Computed values

monoclinic Sr2La2Cr3MoO12(20-3) surface (space group C2/m) | r²SCAN | surface energy 1.49 J/m²
rhombohedral Ta7W(10-11) surface (space group R-3m) | r²SCAN+rVV10 | surface energy 3.08 J/m²
fluorite-type PtGa2 (space group Fm-3m), (110) surface | r²SCAN | surface energy 1.13 J/m²
orthorhombic Hf8Ni4N(100) surface (space group Imma), without spin polarization | r²SCAN | surface energy 2.20 J/m²
cubic Nb11W5(221) surface (space group Pm-3m) | r²SCAN | surface energy 2.83 J/m²
monoclinic Zr2Ti2C3(001) surface (space group C2/m) | r²SCAN | surface energy 2.15 J/m²
Dy2TeSe2 (space group Pnma), (301) surface | r²SCAN+rVV10 | surface energy 0.75 J/m²
rhombohedral Hf5N4(0001) surface (space group R-3m) | r²SCAN | surface energy 2.20 J/m²
Ba2YIrO6 (space group Fm-3m), (210) surface | r²SCAN | surface energy 1.36 J/m²
Hf6NiSn2 (space group P-62m), (10-10) surface, no spin | r²SCAN | surface energy 1.83 J/m²
monoclinic Ca2W3O8(20-1) surface (space group Cm) | r²SCAN+U (remark: perhaps lowered by a distortion) | surface energy 1.23 J/m²
rhombohedral MgNi4O8(01-15) surface (space group R-3m), alternative termination | r²SCAN+U (remark: may be polar) | surface energy 1.18 J/m²
GaAl3 (space group Pm-3m), (211) surface | r²SCAN+rVV10 | surface energy 1.02 J/m²
orthorhombic KBa3Bi4O12(110) surface (space group Pmm2) | r²SCAN | surface energy 0.68 J/m²
orthorhombic BaNb8O14(010) surface (space group Pbam) | r²SCAN | surface energy 1.46 J/m²
monoclinic Cd2Sn2SbAs3(31-1) surface (space group C2) | r²SCAN+rVV10 | surface energy 0.64 J/m²